Computed values

complex of one oxygen vacancy and 2 fluorine atoms near the m-HfO<sub>2</sub>(001)/a-SiO<sub>2</sub> interface, distance to interface 1 = 0.7 Å, in m-HfO<sub>2</sub> by HSE06 hybrid DFT (remark: one site in one model; a metastable level; this method missed its lab check) => E<sub>t</sub> − E<sub>V</sub> (+1/0, m-HfO<sub>2</sub>) 1.18 eV